formula; system; method; remark; result
amorphous HfO2 film surface with an areal OH density of 6.7/nm²; "reaction HfCl4 → HfCl3* + Cl* at a full inhibitor layer of 1,2,4-triazole (bound by triazole + OH* → C2H2N3* + H2O; 4.2 per nm²), A = 1.19 nm² per cell"; rev-vdW-DF2//r2SCAN+rVV10; "not checked against measurements; one patch of a glass that a learned potential made"; "transition-state energy (relative to the separated reactants) 1.01 eV; activation barrier (from the adsorbed state) 2.26 eV; shift of the transition-state energy by the inhibitor (inhibited less uninhibited surface, each at its best site) 2.78 eV; reaction energy (from the separated reactants to the adsorbed products) 0.17 eV"
Ru(0001) with O adatoms occupying 25% of the hcp hollow sites in a (2×2) array; "reaction Ru(EtCp)2 → C14H17Ru* + H* (by C-H scission, on the surface's metal atoms; Ru(EtCp)2 = bis(ethylcyclopentadienyl)ruthenium) at a full inhibitor layer of (dimethylamino)trimethylsilane (bound by SiMe3(NMe2) → SiC3H9* + C2H6N*; 1.1 per nm²), A = 1.76 nm² per cell"; rev-vdW-DF2//r2SCAN+rVV10; "not checked against measurements; the inhibitors move aside, over an unknown barrier"; "transition-state energy (relative to the separated reactants) 0.44 eV; activation barrier (from the adsorbed state) 1.27 eV; shift of the transition-state energy by the inhibitor (inhibited less uninhibited surface, each at its best site) 1.25 eV; reaction energy (from the separated reactants to the adsorbed products) -0.42 eV"
bare TiN(100) surface; "reaction RuO4 → RuO3* + O* at a full inhibitor layer of 2,2,6,6-tetramethyl-3,5-heptanedione (enol) (bound by Hthd → C11H19O2* + ½ H2; 1.7 per nm²), less one molecule per cell,, A = 1.78 nm² per cell"; rev-vdW-DF2//r2SCAN+rVV10; "not checked against measurements; from a constrained structure, not a true saddle; its electronic state is in doubt; other bonds change too"; "transition-state energy (relative to the separated reactants) -6.11 eV; shift of the transition-state energy by the inhibitor (inhibited less uninhibited surface, each at its best site) -0.49 eV"
bare Cu(111) surface; "reaction Ru(EtCp)(dmpd) → Ru(dmpd)* + EtCp* (Ru(EtCp)(dmpd) = (2,4-dimethylpentadienyl)(ethylcyclopentadienyl)ruthenium) at a full inhibitor layer of butanethiol (bound by BuSH → C4H9S* + ½ H2; 6.1 per nm²), less one molecule per cell,, A = 1.48 nm² per cell"; r2SCAN+rVV10; "not checked against measurements; a surface atom is drawn up, over an unknown barrier; from a constrained structure, not a true saddle; its electronic state is in doubt"; "transition-state energy (relative to the separated reactants) 4.13 eV; activation barrier (from the adsorbed state) 4.77 eV; shift of the transition-state energy by the inhibitor (inhibited less uninhibited surface, each at its best site) 4.11 eV"
amorphous SiO2 film surface with an areal OH density of 4.1/nm²; "reaction [C6H5O3P]H* + MoO2Cl2 → [C6H5O3P]MoO2Cl* + HCl at a full inhibitor layer of phenylphosphonic acid (bound by PhPO3H2 + OH* → PC6H6O3* + H2O; 3.4 per nm²), A = 1.45 nm² per cell"; rev-vdW-DF2//r2SCAN+rVV10; "not checked against measurements; one patch of a glass that a learned potential made; the slab has a lower form"; "transition-state energy (relative to the separated reactants) 0.18 eV; activation barrier (from the adsorbed state) 1.09 eV; reaction energy (from the separated reactants to the separated products) -0.20 eV"
bare W(110) surface; "reaction Hf(NMe2)4 → C8H23HfN4* + H* (by C-H scission; Hf(NMe2)4 = tetrakis(dimethylamido)hafnium) at a full inhibitor layer of (dimethylamino)dimethyl(3,3,3-trifluoropropyl)silane (bound by SiMe2(C2H4CF3)(NMe2) → SiC6H13NF3* + CH3*; 1.3 per nm²), A = 1.48 nm² per cell"; rev-vdW-DF2//r2SCAN+rVV10; "not checked against measurements; an unconfirmed saddle; the inhibitors move aside, over an unknown barrier"; "transition-state energy (relative to the separated reactants) -0.34 eV; activation barrier (from the adsorbed state) 0.62 eV; shift of the transition-state energy by the inhibitor (inhibited less uninhibited surface, each at its best site) 2.70 eV"